DFT results

At the HSE06 on r2SCAN geometries level, 30° Shockley partial dislocation with an Zn interstitial in silicon [Fd-3m] (Burgers vector 1/6⟨112⟩, line along ⟨110⟩, glide plane (111), core structure: glide set, with its core atoms paired along the line, one defect per 15.4 Å of line) (remark: the same calculation in r2SCAN missed its lab check) shows a defect–dislocation interaction energy at E_F = E_g/2 above the VBM, attraction counted as positive, charge 0 at the core and +1 in bulk of 1.37 eV, a binding energy to the dislocation in charge state +1 (positive = attractive) of 1.07 eV and a binding energy to the dislocation in charge state 0 (positive = attractive) of 1.54 eV.